| crystal | symmetry | system | theory | remark | direct non-radiative multiphonon capture cross-section for electrons at 300 K, defect initially in charge state +1 [cm²] |
|---|---|---|---|---|---|
| wurtzite ZnO | P63mc | (F_O–Vac_Zn) defect complex, net spin moment: 2 μB for charge +1, 1 μB for charge 0 | r2SCAN + one-dimensional multiphonon theory with HSE06 coupling | one charge would lose its carrier to a band; depends on the cell's size; from an extrapolated curve; other routes probably dominate; such values missed their lab check badly, and real capture can be far faster | 5.3e-24 |